DFT results

AM05 run on double perovskite WCdBa2O6 finished: calculated smallest valence-to-conduction band gap at the same k-point = 3.283 eV
r2SCAN run on CsHg2AlTe4 in I222 finished: ρ = 5.530 g cm⁻³, mean nearest-neighbour distance = 2.811 Å, cell parameter a = 7.204 Å, cell length b = 9.152 Å, unit cell dimension c = 9.759 Å, mean distance d_avg of the 4 nearest atoms from the Al site = 2.640 Å
PBEsol run on CuCoRu6 in No. 200 finished: enthalpy of formation = 0.4 eV/atom
HSE06 run on Al5Cu3NiRu in No. 99 finished: enthalpy of formation = -0.5 eV/atom
revM11 run on K3TaSeTe3 in R3m, -0.5% uniaxial strain along [0001] finished: calculated electronic band gap = 6.3 eV
r2SCAN+rVV10 run on Ti2RuNi2Pt5 in P4/mmm finished: net magnetization = 0.3 μ_B/atom
LDA run on VCo2Pb in Fm-3m finished: net magnetization = 0.6 μ_B/atom
LDA run on CuPt in No. 65 (remark: doubtful: it includes the strain energy of another functional's geometry) finished: enthalpy of formation = -0.1 eV/atom
PET-OMat-S (machine-learned potential) run on CoIn4 in No. 72 finished: volume per atom = 23 Å3/atom
PBEsol run on Au7Mn2 in P-31m (remark: not the ground state) finished: net magnetization = 0.9 μ_B/atom
r2SCAN run on V3Al in P63/mmc finished: cell parameter a = 5.430 Å, unit cell dimension c = 4.353 Å, ρ = 5.372 g cm⁻³, mean nearest-neighbour distance = 2.625 Å, shortest V–X distance (X any atom) = 2.595 Å
HSE06+D3 run on C4H5N3O2 in No. 1 (remark: doubtful) finished: electron effective mass = 2.63 m_0
PET-OMat-S (machine-learned potential) run on BiBaF6 in No. 166, external pressure of 8 GPa finished: volume per atom = 15 Å3/atom
r2SCAN run on HfZnO3 in No. 167 finished: enthalpy of formation = -2.9 eV/atom
HISS run on PbSnPt10 in No. 47 finished: volume per atom = 16 Å3/atom
PBEsol run on ordered In0.25Al0.75As in No. 139 finished: volume per atom = 19 Å3/atom
PBE0 run on CaSc2O4 in Pnma finished: calculated smallest valence-to-conduction band gap at the same k-point = 5.957 eV
LDA run on rock-salt zirconium monocarbide finished: elastic stiffness c44 = 158.2 GPa, VRH Poisson's ratio = 0.212, longitudinal sound velocity v_l (polycrystalline) = 8.396 km s⁻¹, transverse sound velocity v_t of the polycrystalline aggregate = 5.076 km s⁻¹, θ_D from the mean sound velocity = 718.8 K [experiment: C44 159.3 GPa (rock salt, single crystal), Poisson's ratio 0.19 (298 K), longitudinal speed of sound 8.24 km/s (298 K), Debye temperature 649 K (NaCl type, calorimetric)]
MACE-MPA-0 (machine-learned potential) run on AlCoMn2 in No. 216, biaxially strained by +0.75% in the (110) plane finished: volume per atom = 12 Å3/atom
MACE-MPA-0+D3(BJ) (machine-learned potential) run on NbTlNa2O4 in No. 121, biaxially strained by +1% in the (110) plane finished: volume per atom = 17 Å3/atom
HSE06 run on Al4NiCo2Ru in No. 123, biaxially strained by +2.4% in the (100) plane finished: net magnetization = 0.2 μ_B/atom
r2SCAN run on ordered Mg0.4Zn0.6O in No. 44 finished: distance from Mg to its farthest first-shell neighbor = 1.965 Å
PBEsol run on ScTiBr6 in No. 148 finished: transverse sound velocity v_t of the polycrystalline aggregate = 2.188 km s⁻¹, θ_D from the mean sound velocity = 239.6 K
PBEsol run on Bi2UO6 in No. 164, biaxially strained by +1% in the (0001) plane (remark: without LO-TO splitting) finished: highest Γ-point phonon frequency = 636 cm-1